Relaxed structures from a DFT study of the aqueous cleavage of the Si-Si bond of SiH2(SiH3)-SiH3 (a cluster model of silicon) by HF; 2 further explicit waters

They can include metastable forms and fragments. Learned potentials proposed many of the starting structures.

The reactants' complex (1 F, 13 H, 2 O and 3 Si atoms, singlet), relaxed in B3LYP-D4 in a continuum of water:
19
pbc="F F F"
Si -0.305 1.069 2.732
Si 1.278 0.56 1.075
Si 0.71 1.573 -0.965
F 0.117 -1.237 -3.848
O 0.092 -2.264 -1.623
O -2.001 -1.339 -0.184
H -0.434 2.543 2.88
H -1.633 0.515 2.355
H 0.088 0.496 4.047
H 1.365 -0.917 0.905
H 2.618 1.048 1.506
H 1.635 1.155 -2.051
H 0.784 3.051 -0.824
H -0.678 1.21 -1.356
H 0.113 -1.636 -2.933
H -0.645 -1.911 -1.057
H 0.909 -2.086 -1.131
H -1.914 -1.451 0.776
H -2.099 -0.381 -0.307

The products' complex (1 F, 13 H, 2 O and 3 Si atoms, singlet), relaxed in B3LYP-D4 in a continuum of water:
19
pbc="F F F"
Si -0.775 1.223 -1.679
Si 1.32 1.088 -0.637
Si 0.35 -2.821 -0.498
F 2.329 0.47 -1.815
O -1.498 0.046 2.386
O -0.135 2.068 1.141
H -1.186 2.644 -1.833
H -0.742 0.604 -3.032
H -1.804 0.518 -0.871
H 1.989 2.37 -0.326
H 1.46 0.072 0.427
H -0.119 -4.171 -0.897
H 0.071 -1.861 -1.593
H 1.809 -2.858 -0.232
H -0.603 1.357 1.644
H -1.279 -0.071 3.325
H -1.249 -0.796 1.972
H -0.368 -2.393 0.727
H 0.43 2.512 1.791

An intermediate (1 F, 13 H, 2 O and 3 Si atoms, singlet), relaxed in B3LYP-D4 in a continuum of water:
19
pbc="F F F"
Si -2.129 0.627 0.354
Si -1.091 -0.78 -1.211
Si 0.57 1.032 -1.729
F -2.185 -2.151 -0.924
O 1.699 0.606 1.818
O 1.345 -1.777 1.535
H -3.34 0.094 1.048
H -1.162 1.008 1.425
H -2.54 1.9 -0.308
H -1.492 -0.735 -2.65
H 0.074 -1.641 -0.803
H 1.641 0.592 -2.691
H 0.052 2.299 -2.355
H 1.412 1.593 -0.596
H 2.192 -2.238 1.405
H 1.6 1.024 0.929
H 0.973 0.963 2.365
H 1.539 -0.519 1.689
H 0.843 -1.896 0.7
